Simulation summary

r2SCAN+rVV10 predicts that the reaction GeH4(g) + H* → GeH3* + H2(g) (exchange with a surface group; the molecule's H atom bonds to the surface group's H atom, and the rest of the molecule stays on the surface) at a surface N atom on H-covered InN(000-1) (H on three top atoms in four, 1.30 nm² cell) (remark: the saddle covers only part of the step) has a Bader partial charge of the reacting nitrogen atom at the transition state of -1.45 e and a Bader partial charge of the reacting germanium atom at the transition state of 1.53 e.